Simulation summary

elementary step HCOOH* → COOH* + H* on the Ru(10-15) surface precovered by 2.4 Me-amd nm⁻², 1.69 nm² cell, Me-amd: N,N'-dimethylacetamidinate; RPBE//rev-vdW-DF2 (remark: no saddle, as the path falls straight to the products; the reactant is unbound in this method, so this means little); energy of the proposed path's top above the adsorbed reactant: 0.35 eV
the reaction Al(CH3)2(Cp)* → Al(CH3)(Cp)* + CH3* on Al/Ru-terminated RuAl(110); RPBE//rev-vdW-DF2 (remark: an adsorbate's ring lies on the surface, and has nearly left its metal; no saddle was found on the path; the top lies below the separated reactants or products); energy of the proposed path's top above the adsorbed reactant: -0.07 eV
reaction Ni(acac)2* → Ni(acac)* + acac* on Ni/Si-terminated NiSi(111) precovered with 3.9 I per nm², 1.54 nm² cell, acac: acetylacetonate; optB88-vdW//rev-vdW-DF2 (remark: the same calculation in rev-vdW-DF2 missed its lab check on clean surfaces' barriers; no saddle, and the path may rise further; DFT didn't follow the whole path); energy of the proposed path's top above the adsorbed reactant: 0.25 eV; energy of the proposed path's top relative to the gas-phase reactant: -1.96 eV
elementary step *Al(CH3CH(CH2)CH3)3Cl → *Al(CH3CH(CH2)CH3)3 + *Cl over the Al-terminated NiAl (100) facet; optB88-vdW//rev-vdW-DF2 (remark: the same calculation in rev-vdW-DF2 missed its lab check; no saddle was found on the path); energy of the proposed path's top above the adsorbed reactant: 0.51 eV